First-principles data

Formula & Space group & System & Functional & Result \\
\hline
KBaLaWO$_6$ & F$\bar{4}$3m & - & DFT-PBEsol & formation energy -2.76 eV per atom \\
KTlGeCl$_6$ & F$\bar{4}$3m & - & LDA+SOC & formation energy -1.32 eV per atom \\
Ag$_2$GeTe$_2$S & Cmc2$_1$ & - & rev-vdW-DF2 & cell volume per atom 28.9 Å³/atom \\
MgZrF6 & Fm-3m & - & DFT-HSE06 & calculated VBM–CBM gap 9.19 eV \\
Sn2Ge3S2Te3 & Cm & - & DFT-PBEsol & cell volume per atom 25.3 Å³/atom \\
PdTeO$_3$ & P2$_1$/m & -1% isotropic strain within the (001) plane & DFT (LDA) & calculated VBM–CBM gap 0.32 eV \\
ZrTiN$_2$O & C2/m & - & HISS+SOC & calculated E$_g$ (direct) 2.391 eV \\
Be$_2$Zn$_3$Se$_4$Te & R3m & - & DFT-PBEsol & cell volume per atom 21.2 Å³/atom \\
CsSrP & P4/nmm & - & PET-OMat-S+D3(BJ) (machine-learned potential) & cell volume per atom 37.8 Å³/atom \\
Ba$_3$MoO$_6$ & C2/m & +1% isotropic strain within the (010) plane & PET-MAD-S 1.6 (machine-learned potential) & cell volume per atom 17.0 Å³/atom \\
ZrTaSnS$_6$ & P3m1 & - & rVV10 & cell volume per atom 22.2 Å³/atom \\
CsRbAl$_2$S$_4$ & C2 & -2% axial strain in the [010] direction & MS0 & strain energy E$_s$ 0.820 meV/atom; uniaxial stress (+ tensile, − compressive) -0.390 GPa \\